Simulation summary

1. NiAs-type BaO (space group P63/mmc), -3% biaxial strain in the (10-10) plane, other dimensions held: HSE06 (remark: doubtful: two programs disagree under PBEsol) hole effective mass (harmonic mean over directions) 0.866 m_e
2. YAuO2 (space group P63/mmc), -1.5% uniaxial strain along [11-20]: SCAN hole effective mass (harmonic mean over directions) 0.704 m_e, strain energy 1.647 meV/atom, σ_uniaxial (tensile > 0) -2.096 GPa
3. C2H2N6O4 (space group P2_1/c), 6 GPa: HSE06+D3(BJ) (remark: doubtful) hole effective mass (harmonic mean over directions) 4.810 m_e
4. C6H16Al2Cl4N2 (space group P-1): rVV10 hole effective mass (harmonic mean over directions) 2.676 m_e
5. InAl2As3 (space group Imm2), +2% [001] uniaxial strain, lateral dimensions fixed: r2SCAN hole effective mass (harmonic mean over directions) 0.214 m_e, strain energy 3.105 meV/atom, σ_uniaxial (tensile > 0) 2.066 GPa
6. CO2 (space group P42/mnm): revTPSS (remark: doubtful) hole effective mass (harmonic mean over directions) 3.730 m_e
7. Ba2CuAg3O4 (space group C2/m): PBEsol hole effective mass (harmonic mean over directions) 0.704 m_e
8. urea phase I (CH4N2O), 6 GPa: rVV10 hole effective mass (harmonic mean over directions) 4.098 m_e